Simulation summary

MgZnO2 (Pmc21) with 6.25% of the Zn sites occupied by Ce (1.3×10²¹ cm⁻³), ordered alloy, neutral dopants in a periodic supercell, undoped r2SCAN lattice parameters, without SOC by HSE06 on r²SCAN geometries (remark: not checked against measurements; unreliable, as the coarse k-mesh may polarize the carriers falsely) → total magnetic moment per dopant 1.03 μ_B, Ce magnetic moment 0.93 μ_B, magnetic moment on the ligands of Ce -0.03 μ_B
clean Pt(111) single-crystal surface, ordered monolayer of the carboxylic acid C7HF5O2 (R-COOH → RCOO* + ½ H2, R = pentafluorophenyl), 3.75 molecules/nm², 2 per cell by BEEF-vdW on rev-vdW-DF2 geometries (remark: not checked against measurements) → energy change per molecule on reaction of the gas with the uncoated surface (negative if energy is released) -0.48 eV, work function of the surface without the monolayer 5.92 eV
magnesia, (B_Mg + F_O) complex, defect charge 0, Cs point symmetry by HSE06 at r²SCAN's lattice → average distance between the defect B atom and 2 neighboring O atoms 1.452 Å, d_min(F–Mg) at the defect 1.855 Å
interstitial hydrogen near the interface between GeO2 and Ge(001), 0.1 Å into the Ge from interface 2, bonded to 1 O at charge +1, bonded to 1 O at charge -1, Fermi level at the VBM of Ge, against H2 molecules by r2SCAN (remark: one site in one model; the H stays a proton, with its electrons on the stack's own atoms; not checked against measurements) → ΔHf (q = 0) 0.82 eV, ΔHf (q = -1) 0.78 eV
α-aluminium oxide [R-3c, rhombohedral], Ir_Al center, charge +2, spin 1, about C1 symmetry, nucleus: O with 3 Al at 1.93 to 2.11 Å and 1 Ir at 1.94 Å, 1.94 Å from the atom with the most spin by DD-PBE0 on HSE06 geometries → a_iso(¹⁷O) -3.98 MHz, ¹⁷O dipolar hyperfine coupling T (A∥ = a_iso + 2T) 5.00 MHz, ¹⁷O quadrupolar coupling constant CQ -4.28 MHz, Voronoi atomic spin population ρ 0.099 electrons
hydroxylated monoclinic HfO2(-111), with 2.3 terminal OH and 2.3 bridging OH per nm², reaction O-H* + Mn(EtCp)2 → O-Mn(EtCp)* + EtCpH (first ligand exchange), 1.31 nm² cell by transition-state theory on HSE06-D3(BJ)//r²SCAN+rVV10 (remark: r2SCAN+rVV10 missed its lab check on barriers; a lower path may exist; crowded by its periodic images) → lg(k/s⁻¹), adsorbed state → TS, at 100 °C 6.6, lg(k/s⁻¹), adsorbed state → TS, at 200 °C 8.0, lg(k/s⁻¹), adsorbed state → TS, at 300 °C 8.9, lg(k/s⁻¹), adsorbed state → TS, at 400 °C 9.6
monoclinic ZrO2 [P21/c], interstitial C, net spin 0 μB at charge +4 and 1 μB at charge +3, in a metastable form at charge +3 by DD-r²SCAN + one-dimensional multiphonon theory with HSE06 coupling (remark: one charge is never the lowest (negative U); the host also self-traps holes; the repulsion is overstated; such values missed their lab check badly, and real capture can be far faster) → hole capture cross-section σp at 300 K via direct multiphonon emission, defect charge q = +3 before capture 6.2e-24 cm²
gas-phase oxidative addition TaHCp2 + H2O → TaH2Cp2(OH) by r²SCAN-D4//ωB97X-D3(BJ) (remark: the same calculation in ωB97M-V missed its lab check on activation energies; strong spin-orbit coupling is left out) → singlet TS enthalpy relative to isolated reactants (T = 298 K) -8.6 kJ/mol
Mo3Al [Pm-3n, cubic], sodium diffusing by the vacancy mechanism, on the Mo sublattice, in a pair with one Mo vacancy by RPBE on r²SCAN geometries (remark: not checked against measurements; an upper bound; activation energies built on it missed their lab check) → migration energy along [010] 3.77 eV, upper bound on the migration barrier for three-dimensional diffusion 4.35 eV, E_saddle,max (solute hops) − E_min (solute–vacancy pair) 2.02 eV
amorphous InGaZnO4, H atom (neighbours Zn at 1.58 Å (which has 4 O), Zn at 1.90 Å (4 O); nearest O at 2.32 and 2.70 Å) at an O vacancy with one H 2.7 Å away (charge -1; as H on metal; the missing O was bonded to 1 In and 3 Zn; the metals nearest to the vacant site are In at 1.4 Å, Zn at 2.2 Å, Zn at 2.4 Å, Zn at 3.0 Å and In at 3.2 Å) by r2SCAN (remark: such values missed their lab check, which had only other elements; a learned potential made the glass; metals trap two of the electrons, and in HSE06 such forms are almost never as stable as charge +1; includes a lasting rearrangement of the glass) → quadrupolar coupling C_Q(²H) 0.076 MHz, ηQ 0.13
Ga-Zn-O in the amorphous phase (Ga:Zn at. ratio 2:1), Ga atom (bonded to 4 O; 3.44 Å from the defect) at an O vacancy with one H 3.6 Å away (charge -1; as H on metal; the missing O was bonded to 2 Ga and 1 Zn; the metals nearest to the vacant site are Ga at 1.5 Å, Ga at 1.6 Å, Zn at 2.1 Å, Ga at 3.2 Å and Ga at 3.2 Å) by r2SCAN (remark: not checked against measurements; a learned potential made the glass; metals trap two of the electrons; includes a lasting rearrangement of the glass; without the cell's charged background, about 0.2 eV higher per unit of positive charge; with the core hole its sign may differ) → Ga 1s XPS binding energy shift (initial-state approximation) referenced to the mean of all Ga sites in the defect-free film 0.18 eV, initial-state ΔBE(Ga 1s) vs. the same atom without the defect 0.06 eV
otherwise H-covered Si(001)-2×1, reaction CH3* + H* → CH4(g) (recombinative desorption) at facing atoms of two dimer rows (Si-CH3 and Si-H), 2.36 nm² cell by transition-state theory on HSE06-D3(BJ)//r²SCAN+rVV10 (remark: r2SCAN+rVV10 missed its lab check on barriers) → common logarithm of the barrier-crossing rate coefficient in s⁻¹ at 400 °C -9.4, common logarithm of the barrier-crossing rate coefficient in s⁻¹ at 600 °C -4.3, common logarithm of the barrier-crossing rate coefficient in s⁻¹ at 800 °C -1.1, common logarithm of the barrier-crossing rate coefficient in s⁻¹ at 1000 °C 1.1
zirconium disilicide [Cmcm, orthorhombic], Mo_i center by RPBE on r²SCAN geometries (remark: not checked against measurements) → E_sol(Mo) vs. bulk Mo 1.34 eV
zinc-blende CdTe [F-43m], As on Te's site, net spin 1 μB at charge 0 and 0 μB at charge -1 by DD-r²SCAN (remark: one charge is never the lowest (negative U)) → ΔQ in the one-dimensional configuration coordinate diagram (0/-1) 3.61 amu^½ Å, max. atomic displacement, 0/-1 0.13 Å
dissociation of adsorbed CH3CH(CH3)OH into adsorbed CH3C(CH3)OH and H on CH3-precovered Ru(0001) (5.9 CH3 per nm²), lateral cell area: 1.02 nm² by rev-vdW-DF2 → C-H separation at the saddle point for the dissociating bond 1.57 Å, TS imaginary mode frequency with a frozen slab (absolute value) 955 cm^-1, net Bader charge of the adsorbate at the transition state -0.16 e, ZPE correction to Ea,fwd -0.18 eV
gaseous Cr(acac)2, name: bis(acetylacetonato)chromium by G0W0@ωB97X-D3(BJ)//ωB97X-D3(BJ) (remark: not checked against measurements) → ionisation energy of occupied level 1, counted from the highest, degenerate levels grouped 7.6 eV, ionisation energy of occupied level 2, counted from the highest, degenerate levels grouped 8.0 eV, ionisation energy of occupied level 3, counted from the highest, degenerate levels grouped 8.2 eV, ionisation energy of occupied level 4, counted from the highest, degenerate levels grouped 8.4 eV, ionisation energy of occupied level 5, counted from the highest, degenerate levels grouped 8.6 eV, ionisation energy of occupied level 6, counted from the highest, degenerate levels grouped 9.2 eV
exchange reaction Ti(CH3)2Cl2(g) + Al(CH3)3(g) → Ti(CH3)3Cl(g) + Al(CH3)2Cl(g) by PW6B95-D3(BJ)//ωB97X-D3(BJ) (remark: not checked against measurements; a lower saddle may exist) → relative enthalpy ΔH of the singlet TS in step 1 of 2 at 298 K (separated reactants as zero) -31.8 kJ/mol
bare Ta(110), reacted WCl5 (split into ClW (on Ta) and 4 × Cl (on Ta)), coverage 0.81 per nm² by r²SCAN on r²SCAN+rVV10 geometries (remark: other products may be lower) → electron work function (EWF) with adsorbate 4.93 eV
In-Zn-O in the amorphous phase (In:Zn at. ratio 5:1), In atom (bonded to 5 O; 3.41 Å from the defect) at interstitial H (charge -1; as a hydroxyl; nearest metals Zn at 2.4 Å, Zn at 2.4 Å, Zn at 2.5 Å, In at 2.5 Å and In at 3.1 Å) by LAK on r²SCAN geometries (remark: such values missed their lab check, which had only other elements; a learned potential made the glass; metals trap two of the electrons, and in HSE06 such forms are almost never as stable as charge +1; includes a lasting rearrangement of the glass) → nuclear quadrupole interaction constant C_Q(¹¹⁵In) -235 MHz
Mn substituting for Si at the Σ5 (210)[001] symmetric tilt grain boundary in fluorite NiSi2, substituting for Si 1.3 Å from the boundary plane, one solute atom per 1.30 nm² by r2SCAN (remark: not checked against measurements) → energy change on moving the solute from a substitutional site in bulk NiSi2 to the segregation site 0.13 eV
the reaction AlCl3F* → AlCl3* + F* on Al-terminated D023-ZrAl3(110) by harmonic transition-state theory on RPBE//rev-vdW-DF2 → log10 k_fwd (s⁻¹) at 200 °C 12.0, log10 k_fwd (s⁻¹) at 300 °C 12.1, log10 k_fwd (s⁻¹) at 400 °C 12.3, log10 of the reverse rate coefficient in s⁻¹ per surface site at 300 °C, for unit coverages of the reacting species 8.9
reaction H2O* → OH* + H* on Si-terminated MnP-type RhSi(011) (axes b < a < c) precovered with 12.6 Si per nm², lateral cell area: 1.58 nm² by RPBE//rev-vdW-DF2 (remark: the surface itself rearranges; the layer rearranges into a higher form than its reference, and a lower one may exist; the search may have missed a lower arrangement of the layer) → activation energy from the adsorbed reactant 0.22 eV, reverse barrier referenced to the products adsorbed separately 1.27 eV, Ea,app (from the gas-phase reactant) 0.25 eV, change in transition-state energy from the clean surface, with both energies relative to the gas 0.15 eV
gallium(III) nitride, P_i center, charge state 0, 1 unpaired electron, defect density 1e20 cm⁻³, isotropic average by PBEsol (partly with r²SCAN force constants) + T-matrix and Boltzmann transport (remark: the same calculation in r2SCAN missed its lab check; leaves out scattering by the defect's spin or reorientation; from a small supercell, whose images affect the defect strongly) → 200 K lattice thermal conductivity 133 W/(m·K), 400 K lattice thermal conductivity 74.4 W/(m·K), 600 K lattice thermal conductivity 54.2 W/(m·K)
a shorted capacitor of polar (Pca21) Hf0.5Zr0.5O2 (001) between Mo(110) electrodes, 8 cation planes thick, ordered alloy, bcc Mo strained to fit the film, abrupt single-domain model, polarization counted from cubic fluorite, with Zr in place of all the outermost cations at its top interface by r²SCAN+rVV10 (remark: not checked against measurements; such voltages were far off in lab checks, mostly with the wrong sign) → built-in potential Vbi (n-type Schottky barrier at the top electrode minus that at the bottom, at D = 0) 0.40 V
C [Fd-3m], Co on C's site, charge 0, spin 1/2, about C2v symmetry by DD-PBE0 on HSE06 geometries → total carbon spin population 0.47 electrons, total cobalt spin population 0.53 electrons
tungsten monocarbide [P-6m2, hexagonal], palladium diffusing by the vacancy mechanism, on the C sublattice, in a pair with one C vacancy by r2SCAN (remark: this method missed its lab check; an upper bound) → diffusion activation energy at constant vacancy concentration 3.13 eV
bare C54-TiSi2(001), in the lower form that is left once adsorbed Zr(NEtMe)4 is removed by r²SCAN+rVV10 (remark: the thin slab distorts; the surface is metastable, as it has a lower form) → E_vac − EF 4.15 eV
an O vacancy near the interface of amorphous ZrO2 on amorphous SiO2, 0.6 Å into the amorphous ZrO2 from interface 2, at a site bonded to 1 Si + 2 Zr by HISS (remark: one site in one model; includes a wider rearrangement of the stack; not converged with the cell's size; the same calculation in HSE06 missed its lab check) → effective U for charge state -1 0.30 eV
amorphous InGaZnO_x (In/Ga/Zn molar ratio 10/1/1), In atom (bonded to 6 O; to 5 O without the defect; 3.83 Å from the defect) at an O vacancy (charge +2; the missing O was bonded to 2 In and 1 Ga; nearest metals Ga at 2.1 Å, In at 2.4 Å, In at 2.4 Å, Zn at 2.9 Å and In at 3.5 Å) by r2SCAN (remark: such values missed their lab check, which had only other elements; a learned potential made the glass) → nuclear quadrupole interaction constant C_Q(¹¹⁵In) 300 MHz, ηQ 0.74
rutile germanium oxide [P42/mnm, tetragonal], Tc_Ge center, lowest-energy configuration for each charge state by HSE06 (remark: not checked against measurements) → transition level ε(+2/+1) measured from the VBM 0.53 eV, pressure dependence of the (+2/+1) level above EV, d(ET − EV)/dP -4 meV/GPa, pressure coefficient of the (+2/+1) transition level relative to the conduction band, as depth below the CBM 57 meV/GPa
amorphous InGaZnO_x (In/Ga/Zn molar ratio 2/1/3), Zn atom (bonded to 4 O; 3.56 Å from the defect) at interstitial H (charge -1; as a hydroxyl; nearest metals Zn at 2.5 Å, Zn at 2.6 Å, In at 2.8 Å, Ga at 3.0 Å and In at 3.2 Å) by r2SCAN (remark: such values missed their lab check; a learned potential made the glass; it may ionize in a larger cell; metals trap two of the electrons, and in HSE06 such forms are almost never as stable as charge +1; includes a lasting rearrangement of the glass; the sign means little, as η is near 1) → nuclear quadrupole coupling constant C_Q of ⁶⁷Zn -11.7 MHz, ηQ 0.90
an As vacancy near the interface of Al2O3 on As-terminated In0.5Ga0.5As(001), 1.1 Å into the In0.5Ga0.5As from interface 1, the upper As-terminated (001) face of In0.5Ga0.5As against Al2O3, at a site bonded to 1 Al + 1 Ga + 1 In by HSE06 (remark: one site in one model; this method missed its lab check) → isotropic In-115 hyperfine coupling constant of the atom with the largest spin density, charge state +2 3146.3 MHz